Compound & Space group & Case & Functional & Remark & Result \\
\hline
dissociation of adsorbed C₂H₅ into adsorbed CH₃CH and an adsorbed H atom on Ni-terminated δ-Ni₂Si(100) (axes b < a < c) & - & - & RPBE//rev-vdW-DF2 & not checked against measurements & ΔEr (each adsorbed species calculated separately) 0.39 eV \\
In-Ga-Zn oxide (amorphous, 1:2:1 metal atomic ratio) & - & O atom (neighbours Ga at 1.85 Å (which has 4 O), Ga at 1.99 Å (5 O), In at 2.24 Å (6 O), In at 2.47 Å (6 O); 2.54 Å from the defect) at an O vacancy (charge +2; the missing O was bonded to 1 In and 2 Ga; nearest metals Ga at 2.1 Å, In at 2.4 Å, Ga at 2.5 Å, Ga at 3.2 Å and Ga at 3.4 Å) & LAK ΔSCF on r2SCAN geometries & not checked against measurements; a learned potential made the glass; without the cell's charged background, about 0.2 eV higher per unit of positive charge & O 1s core-level binding energy shift relative to the O average in the defect-free film 0.61 eV \\
the reaction SiCl2N(C(CH3)(NCH(CH3)2))(CH(CH3)2)* → SiClN(C(CH3)(NCH(CH3)2))(CH(CH3)2)* + Cl* on Co/Si-terminated CoSi(100) & - & - & harmonic transition-state theory on RPBE//rev-vdW-DF2 & - & log10 kf(200 °C) in s⁻¹ 7.2; log10 kf(300 °C) in s⁻¹ 8.1; log10 kf(400 °C) in s⁻¹ 8.8; log₁₀(k_−1/s⁻¹), reverse step, per site with θ = 1 for each reacting adsorbate, T = 300 °C 6.8 \\
hydroxylated monoclinic HfO2(-111), with 2.3 terminal OH and 2.3 bridging OH per nm² & - & Cl atom (bonded to Si; accepting an H bond from O) of intact adsorbed Si(nPr)Cl3, coverage 0.76 per nm² & r2SCAN ΔSCF on r2SCAN+rVV10 geometries & not checked against measurements; at best metastable, as a reacted form is lower & core-level Cl 2p3/2 binding-energy shift (relative to Cl bonded to Si in gaseous Si(nPr)Cl3) -2.11 eV; initial-state part of the Cl 2p3/2 shift (relative to Cl bonded to Si in gaseous Si(nPr)Cl3) -0.89 eV; final-state (screening) part of the Cl 2p3/2 shift (relative to Cl bonded to Si in gaseous Si(nPr)Cl3) -1.22 eV \\
cuprite copper(I) oxide & - & chlorine atom occupying an oxygen lattice site (Cl_O), lowest-energy configuration for each charge state & r²SCAN & not checked against measurements & defect relaxation volume in charge state +1 at EF = E_VBM 17.1 Å3; Ω_rel for q = +1 with EF at the conduction-band minimum 20.0 Å3; formation energy shift per percent of tensile biaxial (001) strain, q = +1, at EF = EV -34 meV/%; strain derivative of the defect formation energy under uniaxial tension along [110], charge state +1, Fermi level at the VBM -7 meV/% \\
monolayer NbOBr₂ (NbOI₂ type) & - & at -2% strain along the halogen-bridged axis with the other axis held, relaxed from a polar start & LDA & the same calculation in r2SCAN+rVV10 missed its lab check; it has no polar well & polar displacement of the metals along the metal-oxygen chain axis 0.015 Å \\
β-silicon nitride & P6₃/m, hexagonal & arsenic atom occupying a nitrogen lattice site (As_N), charge -1, spin 1/2, on the N site with 3 Si at a mean 1.74 Å, about C1 symmetry, nucleus: Si with 4 N at 1.71 to 1.74 Å, 3.2 Å from the atom with the most spin & HSE06 & this charge is never the stable one & ∫(ρ↑ − ρ↓) dV over the atom's Voronoi cell 0.034 electrons; s-orbital spin population in the atom's PAW sphere 0.012 electrons; site-projected net spin of p character (PAW sphere) 0.019 electrons; d-projected spin magnetization within the atom's PAW sphere 0.002 electrons \\
Mo(NH₂)Cl₄* → MoCl₄* + NH₂* on the Mo/N-terminated β-Mo₂N(001) surface & - & - & harmonic transition-state theory on optB88-vdW//rev-vdW-DF2 & the same calculation in rev-vdW-DF2 missed its lab check on barriers & log10 kf(200 °C) in s⁻¹ 4.4; log10 kf(300 °C) in s⁻¹ 5.9; log10 kf(400 °C) in s⁻¹ 7.0; log₁₀(k_−1/s⁻¹), reverse step, per site with θ = 1 for each reacting adsorbate, T = 300 °C 2.2 \\
wurtzite GaN & P63mc & interstitial N next to interstitial N, charge 0 & r²SCAN & such values missed their lab check & initial-state N 1s core-level binding-energy shift relative to the perfect crystal (single atom 0.6 Å from the defect center, lower value of the 2 inequivalent sites at that distance) 0.49 eV; initial-state ΔEB(N 1s) w.r.t. perfect crystal (one atom at r = 0.6 Å from defect center, higher-valued of 2 site types at this r) 3.21 eV; initial-state N 1s core-level binding energy shift relative to the pristine crystal for an atom 1.7 Å from the defect center 0.23 eV; initial-state N 1s core-level binding energy shift relative to the pristine crystal for an atom 2.5 Å from the defect center -0.51 eV; initial-state N 1s core-level binding-energy shift relative to the perfect crystal (single atom 2.6 Å from the defect center, lower value of the 2 inequivalent sites at that distance) -0.36 eV; initial-state ΔEB(N 1s) w.r.t. perfect crystal (one atom at r = 2.6 Å from defect center, higher-valued of 2 site types at this r) 0.13 eV \\
process e⁻ + RhCl(CO) → RhCl⁻ + CO (DEA, gas phase) & - & - & r2SCAN-D4//ωB97X-D3(BJ) & not checked against measurements; a ground state's spin is unsure & 0 K thermochemical threshold energy 0.73 eV \\
Si(100)-2×1 with the dangling bond of every dimer atom saturated by one F & - & etch step (*Si)SiF3 + HCl(g) → *SiH + SiClF3(g) (HCl breaking the last Si-Si back bond; once the site has reacted with 2 F2), in-plane cell area of 1.18 nm² & rev-vdW-DF2//r2SCAN+rVV10 & not checked against measurements & E_ads of the reactant (negative if bound) -0.13 eV \\
H₃O⁺-assisted cleavage of the Si–O bond by H₃PO₄ in water for the Si(OSiH₃)F₂-OSiH₃ cluster model of SiO₂ & - & associative mechanism, 3 additional explicit waters, preformed etchant complex at 1 mol/L & ωB97M-V/C-PCM//B3LYP-D4 & this method missed its lab check & Gibbs free energy barrier at 25 °C (largest rise from the reactants or any preceding minimum) 80.7 kJ mol⁻¹; log10 of the per-bond transition state theory rate in s⁻¹ at 25 °C with 1 M preformed etchant complex -1.3 \\